Computed values

4H-SiC, point defect Mn_{Si}, 4H, site Si_k, q = +1, 2S = 2, n_def = 1 × 10²⁰ cm⁻³, no phonon-carrier scattering, directional avg. by r2SCAN + T-matrix and Boltzmann transport (remark: this method missed its lab check on dopants that give free carriers; the defect's scattering is probably a little low; leaves out scattering by the defect's spin or reorientation) -> kL (T = 300 K, boundary scattering length 20 nm) 25.4 W m⁻¹ K⁻¹, kL (T = 300 K, boundary scattering length 100 nm) 55.8 W m⁻¹ K⁻¹, kL (T = 300 K, boundary scattering length 1000 nm) 112 W m⁻¹ K⁻¹